Simulation summary

Within rev-vdW-DF2, a supported Ru_4 cluster on bare m-WO₃(001) (lowest form found, unreacted with the surface) (remark: the same calculation in r2SCAN+rVV10 missed its lab check; an atom lies within the surface; the flat form isn't level) is found to have an energy to detach one atom as an isolated adatom of 2.89 eV.